Crystal  Case  Theory  Remark  Lower limit of log10 of the uptake rate on TiN(100) over that on SiO2 (250 °C)  Lower limit of log10 of the uptake rate on TiN(100) over that on SiO2 (400 °C)  Lower limit of log10 of the uptake rate on TiN(100) over that on SiO2 (550 °C)  Upper limit of log10 of the uptake rate on TiN(100) over that on SiO2 (250 °C)  Upper limit of log10 of the uptake rate on TiN(100) over that on SiO2 (400 °C)  Upper limit of log10 of the uptake rate on TiN(100) over that on SiO2 (550 °C)
bare TiN(100) vs. a-SiO$_{2}$, σ(OH) = 4.1 nm⁻²  initial uptake of WF6 after the inhibitor butanethiol (100 Pa; a layer with a one-molecule gap in each cell wherever it stays), gas-phase precursor at a pressure of 10 Pa  transition-state theory on rev-vdW-DF2//r2SCAN+rVV10 (no better than guessing on published processes)  this method missed its lab check on sticking probabilities; first steps on ideal surfaces, not a film's selectivity; one patch of a glass that a learned potential made; the limits are for a further step that takes 1 s or no time; the slab has a lower form; this approach missed its lab check on selectivity; uptake on TiN(100) is rough  -0.4  -3.2  -5.0  4.5  3.8  3.4